* Mg2CdS3 (space group Fdd2, #43): r²SCAN distance to the next valence band 0.00 eV
* Rb3LuP2 (space group Ibam, #72): r2SCAN+rVV10 distance to the next valence band 0.33 eV